Simulation summary

compound; case; functional; remark; isotropic part of the zinc-67 hyperfine coupling [MHz]; ⁶⁷Zn anisotropic hyperfine constant b (A∥ = a + 2b) [MHz]
zinc oxide; substitutional technetium impurity at the zinc site, charge +1, spin 2, about Cs symmetry, nucleus: Zn with 4 O at 1.95 to 2.01 Å, 3.06 Å from the atom with the most spin; HSE06; the isotropic part lacks core polarization; 3.33; 0.14